Simulation summary

MgO in Fm-3m, Ga on Mg's site next to a vacancy of Mg, charge +1, spin 1, about C2v symmetry, nucleus: Mg with 6 O at 2.06 to 2.14 Å, 2.14 Å from the atom with the most spin, mean of 4 alike by HSE06 hybrid DFT (remark: the isotropic part lacks core polarization) => principal ²⁵Mg hyperfine value (smallest in size) 0.83 MHz, principal ²⁵Mg hyperfine value (middle in size) 1.15 MHz, principal ²⁵Mg hyperfine value (largest in size) 1.19 MHz
4H-silicon carbide in P6₃mc, Mg replacing Si next to Mg replacing Si (Mg_Si–Mg_Si), 4H polytype, charge +1, spin 5/2, on the hexagonal site of Si and the quasi-cubic site of Si, about Cs symmetry, nucleus: Mg with 4 C at 2.08 to 2.13 Å, part of the defect, 2.08 Å from the atom with the most spin, mean of 2 alike by HSE06 hybrid DFT (remark: the isotropic part lacks core polarization) => principal ²⁵Mg hyperfine value (smallest in size) 4.41 MHz, principal ²⁵Mg hyperfine value (middle in size) 4.82 MHz, principal ²⁵Mg hyperfine value (largest in size) 5.98 MHz
hafnium oxide (HfO₂) in Pca2₁, Mg replacing Hf next to La replacing Hf (Mg_Hf–La_Hf), charge 0, spin 1/2, about C1 symmetry, nucleus: Mg with 7 O at 2.00 to 2.46 Å, part of the defect, 2.46 Å from the atom with the most spin by HSE06 hybrid DFT (remark: the electron may be partly the host's own; the isotropic part lacks core polarization) => principal ²⁵Mg hyperfine value (smallest in size) 0.27 MHz, principal ²⁵Mg hyperfine value (middle in size) 0.97 MHz, principal ²⁵Mg hyperfine value (largest in size) 0.99 MHz
monoclinic zirconia in P2₁/c, Mg replacing Zr next to C replacing O (Mg_Zr–C_O), charge 0, spin 1, on the O site with 3 Zr at a mean 2.09 Å, about C1 symmetry, nucleus: Mg with 6 O at 2.00 to 2.34 Å and 1 C at 2.40 Å, part of the defect, 2.4 Å from the atom with the most spin by HSE06 hybrid DFT (remark: the isotropic part lacks core polarization) => principal ²⁵Mg hyperfine value (smallest in size) 0.53 MHz, principal ²⁵Mg hyperfine value (middle in size) 1.22 MHz, principal ²⁵Mg hyperfine value (largest in size) 1.51 MHz